DFT results

Calculations on La4BiPTe2 (space group No. 10) with r2SCAN+rVV10 yield a shear modulus G of 33.4 GPa, a Young's modulus of 84.9 GPa, a Poisson coefficient of 0.27, a density of 6.63 g cm⁻³, a bulk modulus of elasticity of 61.4 GPa and a universal elastic anisotropy index of 1.9. Calculations on mariinskite (beryllium chromite) with r2SCAN+U yield a shear modulus G of 127 GPa, a Young's modulus of 321 GPa, a Poisson coefficient of 0.26, a density of 4.63 g cm⁻³, a bulk modulus of elasticity of 221 GPa and a universal elastic anisotropy index of 0.04. Experimentally, BeCr2O4 (Pnma) has a density of 4420 kg/m³. Calculations on Sr3ScRu2O9 (space group No. 164) with r2SCAN yield a shear modulus G of 97.6 GPa, a Young's modulus of 247 GPa, a Poisson coefficient of 0.26, a density of 5.77 g cm⁻³, a bulk modulus of elasticity of 175 GPa and a universal elastic anisotropy index of 0.29. Calculations on Cu2Au5Ga2 (space group No. 12) with r2SCAN yield a shear modulus G of 21.0 GPa, a Young's modulus of 59.5 GPa, a Poisson coefficient of 0.42, a density of 14.2 g cm⁻³, a bulk modulus of elasticity of 122 GPa and a universal elastic anisotropy index of 5.4. With r2SCAN, we obtain for Ca4ZrN4 (space group No. 2) a shear modulus G of 43.5 GPa, a Young's modulus of 113 GPa, a Poisson coefficient of 0.30, a density of 3.35 g cm⁻³, a bulk modulus of elasticity of 92.5 GPa and a universal elastic anisotropy index of 0.64. With r2SCAN, we obtain for La3Cu2Ga4 (space group No. 8) a shear modulus G of 37.1 GPa, a Young's modulus of 92.1 GPa, a Poisson coefficient of 0.24, a density of 6.93 g cm⁻³, a bulk modulus of elasticity of 57.5 GPa and a universal elastic anisotropy index of 0.46. With r2SCAN, we obtain for BaCa2Pd9 (space group R-3m) a shear modulus G of 37.4 GPa, a Young's modulus of 101 GPa, a Poisson coefficient of 0.35, a density of 8.58 g cm⁻³, a bulk modulus of elasticity of 109 GPa and a universal elastic anisotropy index of 0.33. With r2SCAN, we obtain for Zn13Al16 (space group No. 217) a shear modulus G of 24.6 GPa, a Young's modulus of 67.1 GPa, a Poisson coefficient of 0.36, a density of 4.62 g cm⁻³, a bulk modulus of elasticity of 81.3 GPa and a universal elastic anisotropy index of 0.10. With r2SCAN+rVV10, we obtain for C10H12CuN2O8S2 (space group No. 14) a shear modulus G of 9.1 GPa, a Young's modulus of 24.2 GPa, a Poisson coefficient of 0.33, a density of 2.03 g cm⁻³, a bulk modulus of elasticity of 19.8 GPa and a universal elastic anisotropy index of 3.3. Calculations on nickel phosphorus triselenide (space group No. 12) with r2SCAN+rVV10 yield a shear modulus G of 22.1 GPa, a Young's modulus of 55.0 GPa, a Poisson coefficient of 0.24, a density of 5.05 g cm⁻³, a bulk modulus of elasticity of 27.7 GPa and a universal elastic anisotropy index of 5.6. With r2SCAN, we obtain for PdPtAuB (space group No. 160) a shear modulus G of 40.8 GPa, a Young's modulus of 113 GPa, a Poisson coefficient of 0.39, a density of 14.7 g cm⁻³, a bulk modulus of elasticity of 165 GPa and a universal elastic anisotropy index of 0.60. With r2SCAN, we obtain for UPt (space group No. 63) a shear modulus G of 30.6 GPa, a Young's modulus of 84.4 GPa, a Poisson coefficient of 0.38, a density of 15.7 g cm⁻³, a bulk modulus of elasticity of 116 GPa and a universal elastic anisotropy index of 0.36. With r2SCAN, we obtain for PtAlGe (space group No. 216) a shear modulus G of 31.1 GPa, a Young's modulus of 86.7 GPa, a Poisson coefficient of 0.40, a density of 9.40 g cm⁻³, a bulk modulus of elasticity of 139 GPa and a universal elastic anisotropy index of 0.25. With r2SCAN, we obtain for WPd2Cu (space group No. 123) a shear modulus G of 91.8 GPa, a Young's modulus of 241 GPa, a Poisson coefficient of 0.31, a density of 13.5 g cm⁻³, a bulk modulus of elasticity of 214 GPa and a universal elastic anisotropy index of 0.96. Calculations on calcium tantalum oxynitride (space group No. 140) with r2SCAN yield a shear modulus G of 131 GPa, a Young's modulus of 322 GPa, a Poisson coefficient of 0.23, a density of 7.30 g cm⁻³, a bulk modulus of elasticity of 196 GPa and a universal elastic anisotropy index of 0.30. With r2SCAN, we obtain for Zr3RhO (space group Cmcm) a shear modulus G of 75.7 GPa, a Young's modulus of 197 GPa, a Poisson coefficient of 0.30, a density of 7.76 g cm⁻³, a bulk modulus of elasticity of 167 GPa and a universal elastic anisotropy index of 0.17. Calculations on SrMg2As2 (space group No. 164) with r2SCAN+rVV10 yield a shear modulus G of 40.7 GPa, a Young's modulus of 97.3 GPa, a Poisson coefficient of 0.20, a density of 3.83 g cm⁻³, a bulk modulus of elasticity of 53.4 GPa and a universal elastic anisotropy index of 0.09. With r2SCAN, we obtain for ScHf4P5 (space group R-3m) a shear modulus G of 83.7 GPa, a Young's modulus of 209 GPa, a Poisson coefficient of 0.25, a density of 8.44 g cm⁻³, a bulk modulus of elasticity of 140 GPa and a universal elastic anisotropy index of 1.2. Calculations on HoPtAl (space group No. 62) with r2SCAN yield a shear modulus G of 40.8 GPa, a Young's modulus of 111 GPa, a Poisson coefficient of 0.35, a density of 11.1 g cm⁻³, a bulk modulus of elasticity of 125 GPa and a universal elastic anisotropy index of 0.82. Calculations on Pb2VO2F5 (space group P-1) with r2SCAN yield a shear modulus G of 18.1 GPa, a Young's modulus of 49.1 GPa, a Poisson coefficient of 0.35, a density of 6.81 g cm⁻³, a bulk modulus of elasticity of 54.2 GPa and a universal elastic anisotropy index of 3.4. With r2SCAN, we obtain for MgZn4In (space group F-43m) a shear modulus G of 5.5 GPa, a Young's modulus of 16.2 GPa, a Poisson coefficient of 0.46, a density of 6.52 g cm⁻³, a bulk modulus of elasticity of 68.6 GPa and a universal elastic anisotropy index of 0.68. With r2SCAN, we obtain for rhombohedral NdOF (space group R-3m) a shear modulus G of 62.0 GPa, a Young's modulus of 161 GPa, a Poisson coefficient of 0.30, a density of 6.63 g cm⁻³, a bulk modulus of elasticity of 133 GPa and a universal elastic anisotropy index of 0.17. Experimentally, NdOF (phase not stated) has a density of 6.69 g/cm³. Calculations on SrFe2(PO4)2 (space group No. 14) with r2SCAN+U yield a shear modulus G of 44.8 GPa, a Young's modulus of 114 GPa, a Poisson coefficient of 0.27, a density of 4.03 g cm⁻³, a bulk modulus of elasticity of 82.2 GPa and a universal elastic anisotropy index of 0.22. Calculations on Ti3Nb2Mo3 (space group No. 71) with r2SCAN yield a shear modulus G of 37.3 GPa, a Young's modulus of 104 GPa, a Poisson coefficient of 0.40, a density of 7.79 g cm⁻³, a bulk modulus of elasticity of 166 GPa and a universal elastic anisotropy index of 2.5.